[PBEsol ΔSCF on r²SCAN geometries] orthorhombic Hf0.5Zr0.5O2 capacitor with TiN(111) electrodes and an excess of 5.6 oxygen atoms per nm², O atom (bonded to 3 Ti at 2.10 to 2.40 Å and 2 Zr at 2.17 to 2.32 Å; 2.9 Å from the defect's centre; 1.5 Å outside the electrode's outer plane that the polarization points away from) at F on O's site (1.3 Å outside the electrode's outer plane that the polarization points away from) in a stack (remark: atoms' shifts narrowly missed their lab check; one small model of the interface; the oxide has a head-to-head domain wall): O 1s BE shift vs. the same atom without the defect = 0.12 eV, initial-state contribution to the O 1s core-level shift relative to the same atom without the defect = 0.10 eV, O 1s chemical shift due to final-state effects, relative to the same atom in the defect-free system = 0.02 eV
[DFT (PBEsol)] rock salt-type AlN:Ga (16.7% of cations), stress-free, Al40Ga8N48 SQS supercell, one configuration: a = 4.077 Å